Computed values

Compound, System, Method, Remark, Result
scission of surface-bound AlH₂(CH₃) into surface-bound AlH₂ and CH₃ on the Al/Ru termination of RuAl(110), -, harmonic transition-state theory on rev-vdW-DF2, "this method missed its lab check on barriers; the barrier may be far too high, as the path may not begin at the reactant's lowest pose; no saddle, as the path falls straight to the products", base-10 logarithm of the per-site reverse rate constant in s⁻¹ at 300 °C and unit coverages 9.1; log10 of the reaction probability per gas-surface collision at 300 °C 0.0
Si₃₀C₁₀O₅₅H₃₀ supercell representing OSG (SiCOH) with 1 terminal methyl per 3 Si, "reaction Si-O + HBr → Si-Br + H-O of one molecule with one Si-O bond, at one 1.62 Å bond picked for a low transition state, with the attacked Si bonded to 4 O, and the leaving O to 2 Si at an angle of 122° to the bond", r2SCAN+rVV10, "the glass is a bond-switching model; rough, as the saddle's unstable mode wasn't resolved; the attacked bond doesn't fully break", change in zero-point energy from the isolated gas molecule and empty glass to the transition state 0.07 eV